Formula & Case & Method & Remark & log10 of the net turnover frequency in s⁻¹ at 150 °C, neglecting competing reactions & log10 of the net turnover frequency in s⁻¹ at 250 °C, neglecting competing reactions & log10 of the net turnover frequency in s⁻¹ at 350 °C, neglecting competing reactions \\
\hline
amorphous SiO2 with 4.1 OH per nm² & reaction O-H* + HfCl4 → O-HfCl3* + HCl at a full inhibitor layer of butyltrihydroxysilane (bound by Si(nBu)(OH)3 + H* → SiC4H11O2* + H2O; 2.8 per nm²), less one molecule per cell,, 1.45 nm² cell, gas at 10 Pa & transition-state theory on r²SCAN+rVV10 & not checked against measurements; one patch of a glass that a learned potential made; the slab has a lower form; the top may be a constrained point on the way into the layer; with estimated vibrations & 4.2 & 4.1 & 4.1 \\